Simulation summary

Compound; Symmetry; System; Theory; Magnetic moment of Ir (at the transition state) [μB]; Relaxation volume (at the transition state) [Å³]; Shortest Ir-Al distance (at the transition state) [Å]; Shortest Ir-V distance (at the transition state) [Å]
V2AlC; #194; interstitial Ir (Ir_i) diffusion; r²SCAN; 0; 19.0; 2.21; 2.56